Calculated properties

Within GGA-PBEsol, AlAs₄In₄P [Imm2] is found to have a GH of 29.43 GPa, a Young's modulus (Voigt–Reuss–Hill average) of 75.99 GPa, a Hill-averaged Poisson ratio of 0.291, an empirical Vickers hardness estimate of 4.444 GPa, a polycrystalline longitudinal sound velocity of 4.411 km s⁻¹ and a transverse sound velocity vt of the polycrystalline aggregate of 2.394 km s⁻¹.
Within MACE-MPA-0 (machine-learned potential), BaGePtSr [R3m] is found to have a GH of 7.71 GPa, a Young's modulus (Voigt–Reuss–Hill average) of 19.22 GPa, a single-crystal elastic constant C11 of 43.94 GPa, a single-crystal elastic constant C12 of 11.74 GPa, a single-crystal elastic constant C13 of 2.08 GPa and a single-crystal elastic constant C33 of 14.37 GPa.
AuNiPt₄ [P4/mmm] was studied in r²SCAN (remark: doubtful), where its GH equals 66.10 GPa, its Young's modulus (Voigt–Reuss–Hill average) equals 181.2 GPa, its single-crystal elastic constant C11 equals 366.9 GPa, its single-crystal elastic constant C12 equals 155.9 GPa, its single-crystal elastic constant C13 equals 196.0 GPa and its single-crystal elastic constant C33 equals 283.4 GPa.
Within MACE-MPA-0 (machine-learned potential), GaMg₂ [P4/nmm] is found to have a GH of 10.55 GPa, a Young's modulus (Voigt–Reuss–Hill average) of 28.93 GPa, a single-crystal elastic constant C11 of 42.08 GPa, a single-crystal elastic constant C12 of 39.24 GPa, a single-crystal elastic constant C13 of 26.04 GPa and a single-crystal elastic constant C33 of 71.67 GPa.
Ge₂LaMgPd₂ [P3̄m1] was studied in SevenNet-l3i5 (machine-learned potential), where its GH equals 23.50 GPa, its Young's modulus (Voigt–Reuss–Hill average) equals 64.81 GPa, its single-crystal elastic constant C11 equals 147.0 GPa, its single-crystal elastic constant C12 equals 79.24 GPa, its single-crystal elastic constant C13 equals 60.53 GPa and its single-crystal elastic constant C33 equals 117.8 GPa.
ZrPd6Pt2 [Immm] was studied in EAM (force field), where its GH equals 38.01 GPa, its Young's modulus (Voigt–Reuss–Hill average) equals 107.2 GPa, its maximum phonon frequency at Γ (simulation cell) equals 216.2 cm-1, its enthalpy of mixing ΔH_mix from the I4/mmm end members ZrPt₈ and ZrPd₈ equals 10.68 meV per atom, its Hill-averaged Poisson ratio equals 0.410 and its polycrystalline longitudinal sound velocity equals 4.355 km s⁻¹.
Within MACE-MPA-0 (machine-learned potential), Al₃As₆In₄P [R3m] is found to have a GH of 25.41 GPa, a Young's modulus (Voigt–Reuss–Hill average) of 67.10 GPa, a single-crystal elastic constant C11 of 104.2 GPa, a single-crystal elastic constant C12 of 45.06 GPa, a single-crystal elastic constant C13 of 36.52 GPa and a single-crystal elastic constant C33 of 116.4 GPa.
HgS₂Zn [I4̄2d] was studied in Stillinger-Weber (force field), where its GH equals 23.06 GPa, its Young's modulus (Voigt–Reuss–Hill average) equals 62.74 GPa, its single-crystal elastic constant C11 equals 101.8 GPa, its single-crystal elastic constant C12 equals 63.19 GPa, its single-crystal elastic constant C13 equals 61.97 GPa and its single-crystal elastic constant C33 equals 95.86 GPa.